Simulation summary

When Hg2SO4 (P2/c) is calculated with DFT-PBEsol, the conduction-band effective mass is 0.36 m0.
When the (10-10) face of AuBi2Sb (R-3m) (6.2 Å film) is calculated with DFT-r2SCAN, the electronic density of states near the Fermi level (within about 0.2 eV) is 0.320 states/eV per atom.
We ran DFT-r2SCAN on Mo replacing Hf in Ba2YHfO6 (Fm-3m) (1 in 4) (remark: doubtful: the cells may be in different spin or electronic states, so their differences needn't come from the stated change) and found that its energy of substitution is -0.2 eV.
When a neutral Mg vacancy (site 1 of 2) in Mg2CdZn3O6 (Pm) (24-atom cell) is calculated with r2SCAN+D3(BJ)-ATM, the total spin magnetic moment of the cell is 2 μB and the largest single-site spin moment (m_max) is 0.406 μB.
We ran r2SCAN+SOC on In replacing Pd in Pd2Sn3 (P63/mmc) (1 in 12) (remark: doubtful: it includes the strain energy of another functional's geometry) and found that its energy of substitution is 1.5 eV.
When Ni2Co3Ru5 (Amm2) is calculated with DFT-PBEsol, the formation enthalpy is 0.1 eV atom⁻¹.
When K2TlAgH4 (Imm2) is calculated with DFT-PBEsol (remark: doubtful: the cell and its end members may not have kept one structure), the excess enthalpy over a mechanical mixture of Imm2 Tl3AgH4 and Imm2 K3AgH4 is -103.5 meV/atom.
When HfSi2C3 (Imm2) is calculated with HISS, the calculated bandgap energy is 1.6 eV.